Computed values

Compound & Symmetry & Case & Method & Remark & Result \\
\hline
Zr2S & P-3m1 & - & optPBE-vdW & - & electronic density of states near the Fermi level (within about 0.4 eV) 0.503 states/eV per atom \\
tetragonal Ca$_3$MgAg$_2$ & P4/mmm, no. 123 & - & r²SCAN+SOC & - & electronic density of states near the Fermi level (within about 0.4 eV) 0.694 states/eV per atom \\
tetragonal Hf$_4$Ta$_3$WSi$_4$ & I$\bar{4}$2m, no. 121 & - & r²SCAN & - & electronic density of states near the Fermi level (within about 0.4 eV) 0.318 states/eV per atom; highest Gamma-point phonon wavenumber of the calculated cell 373.7 cm-1 \\
monoclinic Ga$_2$SbSe & C2/m, no. 12 & - & HISS & - & electronic density of states near the Fermi level (within about 0.4 eV) 0.284 states/eV per atom \\
rhombohedral Ge$_3$In$_2$S$_6$ & R3m, no. 160 & - & LDA & - & electronic density of states near the Fermi level (within about 0.4 eV) 0.167 states/eV per atom \\
Ti3AsN2 & P6_3/mmc & on the lattice of Ti3AuN2 & r²SCAN-L & doubtful: the average over energy may be far from the value at the Fermi level itself, and can even change the other way & electronic density of states near the Fermi level (within about 0.4 eV) 0.651 states/eV per atom \\
orthorhombic InGa$_5$PBi$_5$ & Pmm2, no. 25 & - & PBEsol & - & electronic density of states near the Fermi level (within about 0.4 eV) 0.150 states/eV per atom; shear modulus (VRH average) 19.61 GPa; E$_{VRH}$ 51.30 GPa; Poisson's ratio ν$_H$ in the Hill approximation 0.308; polycrystalline P-wave velocity 3.181 km s⁻¹; polycrystalline transverse sound velocity 1.675 km s⁻¹ \\
trigonal Hf$_5$S$_3$Se$_5$Te$_2$ & P3m1, no. 156 & (0001) in-plane biaxial strain of +1.5% & SCAN & - & electronic density of states near the Fermi level (within about 0.4 eV) 0.199 states/eV per atom \\
triclinic TiNbNi$_8$Ga$_2$ & P$\bar{1}$, no. 2 & - & r²SCAN & doubtful: the average over energy may be far from the value at the Fermi level itself, and can even change the other way & electronic density of states near the Fermi level (within about 0.4 eV) 0.650 states/eV per atom \\
CuPt-ordered Ga2SbAs & R3m & 1 + 1 superlattice & rSCAN & - & electronic density of states near the Fermi level (within about 0.4 eV) 0.034 states/eV per atom \\
orthorhombic ordered Sc$_2$In$_{0.5}$Ga$_{0.5}$ & Amm2, no. 38 & - & LDA & - & electronic density of states near the Fermi level (within about 0.4 eV) 1.209 states/eV per atom \\
tetragonal V$_3$Ta$_2$WC$_6$ & P4mm, no. 99 & - & r²SCAN+SOC & - & electronic density of states near the Fermi level (within about 0.4 eV) 0.457 states/eV per atom \\
monoclinic Ta$_2$NbS$_6$ & Cm, no. 8 & - & LDA & - & electronic density of states near the Fermi level (within about 0.4 eV) 0.664 states/eV per atom; TaS$_2$–NbS$_2$ mixing energy (R3m endmembers as reference) -0.556 meV per atom \\
monoclinic La$_3$Pt$_6$Cu$_2$Au & C2/m, no. 12 & - & PBEsol & - & electronic density of states near the Fermi level (within about 0.4 eV) 0.265 states/eV per atom; shear modulus (VRH average) 33.09 GPa; E$_{VRH}$ 91.94 GPa; highest Gamma-point phonon wavenumber of the calculated cell 176.4 cm-1; Poisson's ratio ν$_H$ in the Hill approximation 0.389; polycrystalline P-wave velocity 3.543 km s⁻¹ \\
trigonal CdBiAs & P3m1, no. 156 & - & r²SCAN & - & electronic density of states near the Fermi level (within about 0.4 eV) 0.381 states/eV per atom; highest Gamma-point phonon wavenumber of the calculated cell 151.2 cm-1 \\
Sc2ZnIn & P4/mmm & - & HSE06 & - & electronic density of states near the Fermi level (within about 0.4 eV) 0.480 states/eV per atom \\
orthorhombic TaW$_2$MoSi$_8$ & Pmmm, no. 47 & - & rMS-RPBEl & - & electronic density of states near the Fermi level (within about 0.4 eV) 0.210 states/eV per atom \\
tetragonal Mg$_8$Cu$_2$AlZn & P422, no. 89 & ε_[001] = -1%, uniaxial & LDA & - & electronic density of states near the Fermi level (within about 0.4 eV) 0.368 states/eV per atom \\
Au9InSb2 & P-3m1 & - & r²SCAN+rVV10 & doubtful & electronic density of states near the Fermi level (within about 0.4 eV) 0.300 states/eV per atom \\
TiCrSe2 & P-31m & - & r²SCAN & doubtful & electronic density of states near the Fermi level (within about 0.4 eV) 0.709 states/eV per atom; spin polarisation near the Fermi level -26.20 %; highest Gamma-point phonon wavenumber of the calculated cell 240.8 cm-1; maximum site-projected spin moment 3.791 μ_B \\
Ag5Si & Amm2 & - & MS-B86bl & - & electronic density of states near the Fermi level (within about 0.4 eV) 0.322 states/eV per atom \\
tetragonal RuPd$_2$Al$_3$ & P4/mmm, no. 123 & - & HISS & - & electronic density of states near the Fermi level (within about 0.4 eV) 0.196 states/eV per atom \\
RuSi & Pnma & - & LAK & - & electronic density of states near the Fermi level (within about 0.4 eV) 0.604 states/eV per atom \\
tetragonal Cu$_2$Co$_2$PtMn & P4/mmm, no. 123 & - & LDA & - & electronic density of states near the Fermi level (within about 0.4 eV) 1.242 states/eV per atom; spin polarisation near the Fermi level -51.58 %; maximum site-projected spin moment 3.030 μ_B \\
orthorhombic Mg$_6$La$_4$AgAu & Fmm2, no. 42 & - & r²SCAN+SOC & - & electronic density of states near the Fermi level (within about 0.4 eV) 0.795 states/eV per atom \\
hexagonal Ti$_3$Ag & P6$_3$/mmc, no. 194 & - & PBEsol & - & electronic density of states near the Fermi level (within about 0.4 eV) 1.527 states/eV per atom; highest Gamma-point phonon wavenumber of the calculated cell 261.5 cm-1 \\
tetragonal Si$_2$GeC & P$\bar{4}$m2, no. 115 & - & LAK & - & electronic density of states near the Fermi level (within about 0.4 eV) 0.097 states/eV per atom \\
rhombohedral ordered Sr$_{1.75}$Ca$_{0.25}$P & R3m, no. 160 & - & HSE06+D3(BJ) & - & electronic density of states near the Fermi level (within about 0.4 eV) 0.412 states/eV per atom; shear modulus (VRH average) 9.99 GPa; E$_{VRH}$ 25.65 GPa; highest Gamma-point phonon wavenumber of the calculated cell 275.9 cm-1; Sr$_2$P–Ca$_2$P mixing energy (R$\bar{3}$m endmembers as reference) 1.417 meV per atom; Poisson's ratio ν$_H$ in the Hill approximation 0.284 \\
orthorhombic Y$_3$Au$_3$Ag$_3$Al$_2$Ga & Imm2, no. 44 & - & HISS & - & electronic density of states near the Fermi level (within about 0.4 eV) 0.291 states/eV per atom; YAuAgAl–YAuAgGa mixing energy (F$\bar{4}$3m endmembers as reference) -4.336 meV per atom \\
cubic Ru$_4$AlGe$_3$ & Im$\bar{3}$m, no. 229 & - & LDA & - & electronic density of states near the Fermi level (within about 0.4 eV) 0.345 states/eV per atom; shear modulus (VRH average) 97.90 GPa; E$_{VRH}$ 259.9 GPa; highest Gamma-point phonon wavenumber of the calculated cell 326.7 cm-1; RuAl–RuGe mixing energy (Pm$\bar{3}$m endmembers as reference) -24.42 meV per atom; Poisson's ratio ν$_H$ in the Hill approximation 0.327 \\
Ti6MoAlC4 & P-6m2 & - & SOGGA & - & electronic density of states near the Fermi level (within about 0.4 eV) 0.477 states/eV per atom \\
monoclinic Ba$_2$Cu & C2/m, no. 12 & - & HSEsol+SOC & - & electronic density of states near the Fermi level (within about 0.4 eV) 0.834 states/eV per atom \\